r2SCAN+rVV10 predicts that an F atom (bonded to Mo, and to Ga of the surface; F-Mo 2.10 Å, F-surface Ga 1.95 Å) of intact adsorbed MoF6 on clean GaN(10-10) surface (at a coverage of 1.01/nm²) has a height above the adsorbate-free surface's top heavy atom of 1.6 Å.